Calculated properties

crystal & space group & method & long-wavelength limit of the optical refractive index n_∞ & high-frequency dielectric constant & 589 nm refractive index & birefringence in the long-wavelength limit & Δn(589 nm) & Abbe no. \\
\hline
CrHP2O7·7H2O & P-1 & r2SCAN+U+rVV10 shifted to the HSE06 gap & 1.54 & 2.38 & 1.55 & 0.023 & 0.025 & 73 \\
K2PtU3O12 & R-3m & r2SCAN shifted to the HSE06 gap & 2.07 & 4.29 & 2.16 & 0.092 & 0.105 & 15 \\